HCOOH* dissociation to CHOH* and O* on the PhEt-covered Mo(321) surface (1.2 PhEt/nm²), 1.67 nm² cell, PhEt: ethylbenzene
functional: optB88-vdW//rev-vdW-DF2
remark: the same calculation in rev-vdW-DF2 missed its lab check on clean surfaces' barriers; any barrier to entering the layer is left out
energy of the transition state relative to the gas-phase reactant: -1.53 eV

decomposition of surface-bound BH₃ to surface-bound BH₂ and H on Ru(0001) with 11.8 coadsorbed O atoms per nm², slab cell with a surface area of 1.02 nm²
functional: rev-vdW-DF2
remark: this method missed its lab check on clean surfaces' barriers; any barrier to entering the layer is left out
energy of the transition state relative to the gas-phase reactant: -1.31 eV